Computed values

When Sc2InAlN4 in Pm is calculated with DFT (PBEsol), the G_H is 51.77 GPa, the VRH Young's modulus is 138.5 GPa, the Poisson's ratio (Hill) is 0.338, the longitudinal sound speed in the polycrystalline material is 6.867 km/s and the polycrystalline shear wave velocity is 3.398 km/s.
When Sn6SSe3Te2 in Pmm2 is calculated with SevenNet-0 (machine-learned potential), the V/N is 29.5 Å³ per atom.
We ran MACE-MPA-0 (machine-learned potential) on ScZrRuZn in F-43m and found that its lowest zone-center optical phonon frequency (negative if imaginary) is 93.67 cm-1.
We ran DFT (PBEsol) on Al2Zr2O7 in Fd-3m and found that its ΔH_f is -2.61 eV/atom.
We ran DFT (PBEsol) on MoRh2Cu in I4/mmm and found that its C13 is 222.9 GPa, its C33 is 393.8 GPa, its C44 is 134.2 GPa, its Drude ħω_p (rms average over x, y and z) is 5.347 eV, its ħω_p,ab is 5.197 eV and its ω_p ∥ c is 5.635 eV.
When AlP in P42/mnm (+3% uniaxial strain along [001], other dimensions held) is calculated with evGW@r2SCAN, the computed bandgap is 2.50 eV. As measured, unstrained AlP (F-43m) has a band gap of 2.43 eV.
We ran r2SCAN+rVV10 on Ti2Mo2Se5Te3 in P3m1 and found that its V/N is 23.4 Å³ per atom.
We ran DFT (PBEsol) on ScZrSnN in P-6m2 and found that its D(E) averaged from about 0.2 eV below to about 0.2 eV above E_F is 0.357 states/eV per atom, its G_H is 83.90 GPa, its VRH Young's modulus is 208.2 GPa, its C11 is 237.9 GPa, its C12 is 68.43 GPa and its C13 is 88.38 GPa.
When tetragonal silver cadmium iodide in I-42m (-1.2% isotropic strain within the (100) plane) is calculated with HISS, the computed E_g^dir is 3.375 eV, the strain-induced change in total energy is 0.510 meV/atom and the mean in-plane stress (negative in compression) is -0.174 GPa.
We ran r2SCAN meta-GGA on LuSc2InGaN5 in Imm2 (remark: doubtful) and found that its hole conductivity effective mass (directional harmonic mean) is 0.487 m_e.
When TiPt2Se4Te2 in P-3m1 (uniaxially strained by -2% along [11-20]) is calculated with v2-sregTM, the net magnetization is 0.02 μB per atom.
We ran r2SCAN meta-GGA on ZrRuPdSi2 in I-4m2 and found that its V/N is 15.5 Å³ per atom.
We ran PET-OMat-S+D3(BJ) (machine-learned potential) on BAlAs2 in Pmm2 (-3% isotropic strain within the (001) plane) (remark: without LO-TO splitting) and found that its ω_max(Γ) is 654 cm-1.
When Pt2Ge in P6_3/mmc (in the unit cell of Ni2Ge) is calculated with WC, the D(E) averaged from about 0.2 eV below to about 0.2 eV above E_F is 0.411 states/eV per atom.
We ran DFT-LDA on Ca4Al6O13 in I-43m (remark: doubtful: it includes the strain energy of another functional's geometry) and found that its ΔH_f is -3.38 eV/atom.
When K4AuHCl2 in P2/m is calculated with HSE06 hybrid DFT, the crystallographic density D_x is 2.722 g/cc, the average nearest-neighbor distance ⟨d_NN⟩ is 3.150 Å, the lattice constant a is 7.825 Å, the length of lattice vector b is 4.481 Å, the cell length c is 7.835 Å and the β (conventional cell) is 109.2 degrees.
We ran r2SCAN+D3(BJ)-ATM on ZrTe2S in P2_1/m (in the unit cell of TiTe2S) and found that its D(E) averaged from about 0.2 eV below to about 0.2 eV above E_F is 0.196 states/eV per atom.
When SrPtSn in P4/nmm is calculated with DFT-LDA, the D(E) averaged from about 0.2 eV below to about 0.2 eV above E_F is 0.652 states/eV per atom.
When CaScCu2Al2 in P-3m1 is calculated with DFT-LDA, the D(E) averaged from about 0.2 eV below to about 0.2 eV above E_F is 0.491 states/eV per atom.
We ran EAM (force field) on Ti2Ni in I4/mmm (-1.2% isotropic strain within the (001) plane) (remark: without LO-TO splitting) and found that its ω_max(Γ) is 270 cm-1.
We ran r2SCAN meta-GGA on GaAl2SbAs2 in Imm2 and found that its ΔH_f is -0.45 eV/atom.
When NbNiIrPt in Pmmm is calculated with MS-B86bl, the ΔH_f is -0.53 eV/atom.
When BaCu2P4 in I4/mmm is calculated with LAK (remark: doubtful: it includes the strain energy of another functional's geometry), the ΔH_f is -0.47 eV/atom.
We ran DFT (PBEsol) on Sc6CuAuIn4 in I4/mmm and found that its K_0 is 83 GPa.